[r2SCAN+rVV10] trigonal Rh2SbTe6 in P-31m, trigonal: formation energy from the elements = -0.32 eV per atom
[DFT (r2SCAN)] hexagonal Lu2LaN3 in P63/mmc, hexagonal: formation energy from the elements = -1.83 eV per atom
[r2SCAN+U] monoclinic Fe2Cu8O7 in C2, monoclinic: formation energy from the elements = -0.83 eV per atom
[DFT (r2SCAN)] bct tin in I4/mmm, tetragonal: formation energy from the elements = 0.23 eV per atom [expt.: formation enthalpy = -0.5 kcal/mol (II)]